{"compound": "Cd2CuP2O8", "space_group": "P-1", "system": "(001) surface, 6.5 Å film", "method": "DFT (PBEsol)", "max. atomic spin moment ms [μB]": 0.612}
{"compound": "Ta₂VC₂", "system": "(112̄0) slab, thickness t ≈ 9 Å (ordered-cell indices)", "method": "DFT (PBEsol)", "electron work function [eV]": 3.72}
{"compound": "rhombohedral HfTi₄Al₂C₃", "space_group": "#160", "method": "WC", "density of electronic states g(E) within roughly 0.4 eV on either side of the Fermi level [states/eV per atom]": 0.356}
{"compound": "orthorhombic ordered GaP₀.₆Sb₀.₄", "space_group": "#44", "method": "PET-OMat-S (machine-learned potential)", "remark": "without LO-TO splitting", "top zone-centre optical mode [cm-1]": 353}
{"compound": "NiAs-type TiSe", "space_group": "P63/mmc", "system": "Cr substituting for Ti, 1 in 18", "method": "PET-OMat-S (machine-learned potential)", "energy of substitution [eV]": 1.78}
{"compound": "Hf2S3Se", "space_group": "P-3m1", "system": "sheet, 2 layers", "method": "optB86b-vdW", "electron affinity (EA) [eV]": 5.36}
{"compound": "monoclinic Ba₅SnS₆", "space_group": "#12", "method": "r2SCAN meta-GGA", "remark": "doubtful", "electron effective mass [m_e]": 0.47}
{"compound": "trigonal AgCu₃Al₂", "space_group": "#156", "system": "(112̄0) face, 4.1-Å-thick slab", "method": "r2SCAN meta-GGA", "electron work function [eV]": 4.54}
{"compound": "stillwellite-type strontium borophosphate", "system": "neutral He interstitial, 24 atoms per supercell", "method": "HSE06 hybrid DFT", "calculated maximum bandgap in the neighbourhood of the Fermi energy [eV]": 7.855, "calculated occupied-unoccupied gap [eV]": 7.855}
{"compound": "rhombohedral potassium hexafluoroplatinate(V) (KPtF₆)", "space_group": "#166", "system": "(112̄0) face, 11.4-Å-thick slab", "method": "r2SCAN meta-GGA", "E_surf [J/m²]": 0.13}
{"compound": "CaNi3Sb2", "space_group": "C2/m", "method": "TASK", "density of electronic states g(E) within roughly 0.4 eV on either side of the Fermi level [states/eV per atom]": 0.665}
{"compound": "double perovskite strontium yttrium tantalate", "system": "(010) face, 8.8-Å-thick slab", "method": "DFT (PBEsol)", "ionization energy [eV]": 5.63}